HSE12 run on bismuth-I, +1.6% equibiaxial strain in (11-20), other strain components zero finished: near-Fermi-level density of states (DOS, window half-width ≈ 0.2 eV) = 0.039 states/eV per atom
DFT (PBEsol) run on HfZr4 (space group I4/m) finished: near-Fermi-level density of states (DOS, window half-width ≈ 0.2 eV) = 1.449 states/eV per atom, isotropic shear modulus μ (Hill approximation) = 36.12 GPa, isotropic Young's modulus in the Voigt–Reuss–Hill (VRH) scheme = 96.55 GPa, elastic stiffness constant C11 = 137.7 GPa, elastic stiffness constant C12 = 73.72 GPa, elastic stiffness constant C13 = 84.56 GPa
r2SCAN+rVV10 run on HfSnSe2Te2 (space group P-3m1) finished: near-Fermi-level density of states (DOS, window half-width ≈ 0.2 eV) = 0.235 states/eV per atom
DFT-LDA run on Co4Pt (space group Immm), using the Co4Ni cell parameters finished: near-Fermi-level density of states (DOS, window half-width ≈ 0.2 eV) = 1.155 states/eV per atom, spin polarization ratio near the Fermi energy = -42.66 %, maximum site-projected spin moment = 1.556 μB
DFT-LDA run on copper dialuminide (space group Cmmm) finished: near-Fermi-level density of states (DOS, window half-width ≈ 0.2 eV) = 0.347 states/eV per atom
HSE06 hybrid DFT run on ordered HgS0.25Se0.25Te0.5 (space group R3m), using the Cd4SSeTe2 cell parameters finished: near-Fermi-level density of states (DOS, window half-width ≈ 0.2 eV) = 0.033 states/eV per atom
DFT (PBEsol) run on Al2In2N2PAs (space group Pmm2), biaxially strained by +2% in the (100) plane finished: near-Fermi-level density of states (DOS, window half-width ≈ 0.2 eV) = 0.207 states/eV per atom, E_strain = 5.713 meV/atom, mean in-plane stress σ_∥ (positive = tensile) = 2.713 GPa
optB88-vdW run on Mo2IrRh (space group P4/mmm), biaxially strained by +0.8% in the (001) plane finished: near-Fermi-level density of states (DOS, window half-width ≈ 0.2 eV) = 0.560 states/eV per atom, average v_F = 6.616 10⁵ m/s, E_strain = 2.763 meV/atom, mean in-plane stress σ_∥ (positive = tensile) = 3.777 GPa
rSCAN run on VPd2Pt (space group P4/mmm), biaxially strained by -2.4% in the (100) plane finished: near-Fermi-level density of states (DOS, window half-width ≈ 0.2 eV) = 0.837 states/eV per atom, average v_F = 2.951 10⁵ m/s, spin polarization ratio near the Fermi energy = 73.12 %, maximum site-projected spin moment = 1.587 μB
DFT (PBEsol) run on Ti2WB6 (space group R-3m) finished: near-Fermi-level density of states (DOS, window half-width ≈ 0.2 eV) = 0.255 states/eV per atom, isotropic shear modulus μ (Hill approximation) = 251.5 GPa, isotropic Young's modulus in the Voigt–Reuss–Hill (VRH) scheme = 588.1 GPa, elastic stiffness constant C11 = 673.9 GPa, elastic stiffness constant C12 = 107.9 GPa, elastic stiffness constant C13 = 156.9 GPa
v2-sregTM run on NbPd2Al (space group P4/mmm), under 4 GPa finished: near-Fermi-level density of states (DOS, window half-width ≈ 0.2 eV) = 0.582 states/eV per atom, average v_F = 4.736 10⁵ m/s
DFT (PBEsol) run on AuGeSb (space group P3m1), using the AuGeAs cell parameters finished: near-Fermi-level density of states (DOS, window half-width ≈ 0.2 eV) = 0.368 states/eV per atom, average v_F = 12.23 10⁵ m/s